First-principles data

LaY2Bi2SeF (P63/mmc); r²SCAN; net magnetization: 0.00 Bohr magnetons per atom